We ran r2SCAN meta-GGA on interstitial H at the Al-terminated θ-CuAl₂(001)/N-terminated WC-type TaN(0001) coincidence interface (optimal segregation site, A = 1.08 nm² per solute, coincidence lattice of 3:15 surface meshes, azimuthal rotation 15°, TaN strained by 0.1% and -3.7%) (remark: an idealized interface, with no sites tried inside the TaN) and found that its r_min(H–Al) measured from the solute is 1.79 Å, its r_min(H–N) measured from the solute is 2.46 Å, its Bader charge of the hydrogen solute is -0.93 e and its site volume of the H solute from Voronoi tessellation is 10.5 Å^3.